IrSi [Pnma], off-stoichiometric, +0.2 at.% Si
functional: r2SCAN + transition-state theory with r2SCAN vibrations
remark: this method missed its lab check on diffusion in compounds; the perfect crystal would probably distort at 0 K; a lower path may exist; the crystal distorts easily, so it may depend on the cell; may not be converged with the cell's size
diffusion activation energy Q of Ir in the c direction at 300 °C (net atomic transport, not tracer): 3.26 eV
log10 of the mass-transport (non-tracer) diffusion coefficient of Ir along the c axis in cm²/s at 100 °C: -48.4
log10 of the mass-transport (non-tracer) diffusion coefficient of Ir along the c axis in cm²/s at 300 °C: -33.0
log10 of the mass-transport (non-tracer) diffusion coefficient of Ir along the c axis in cm²/s at 400 °C: -28.7
frequency factor D_0 for net transport of iridium along c, as distinct from tracer diffusion: 5e-05 cm²/s
V_a of D_Ir parallel to the c-axis (net-transport diffusivity, not tracer): 0.94 atomic volumes